DFT results

Task: estimate the the RPA on formation and cohesion (on r2SCAN's orbitals) result for FeCo2B [Pnma] (remark: from ferromagnetic hcp Co).
Answer: formation energy from exact exchange plus RPA correlation (EXX+RPA) -0.177 eV per atom

Q: What does derived from r2SCAN and from diffusion Monte Carlo on cohesion (with LDA's fixed nodes) give for X2-Sc$_{2}$SiO$_{5}$ [C2/c]?
A: The DMC cohesive energy density is 0.586 eV/Å³.

Task: estimate the r²SCAN result for chalcopyrite CaGeN$_{2}$.
Answer: calculated density 4.44 g/cm3, E$_{compound}$ − E$_{competing}$ phases 6 meV atom⁻¹ and cohesive energy E$_{c}$ 4.67 eV per atom

Task: estimate the r2SCAN+U result for NiMgAs$_{2}$O$_{6}$ [P1].
Answer: E$_{f}$ -1.74 eV per atom

Q: What does r²SCAN give for Ga$_{3}$Co$_{2}$Mn [P4/mmm]?
A: The volume per atom is 12.4 Å³ per atom.

Task: estimate the r²SCAN result for RhScSe [F$\bar{4}$3m].
Answer: E$_{f}$ -1.17 eV per atom

Q: What does r2SCANh give for MnBa$_{2}$Te$_{3}$ [Pnma]?
A: The theoretical energy band gap is 2.22 eV.

Task: estimate the derived from the RPA on the volume (on r2SCAN's orbitals) result for Th$_{3}$As$_{2}$N$_{2}$ [C2/m].
Answer: RPA-calculated Th mass loading per unit volume 7.33 g/cm3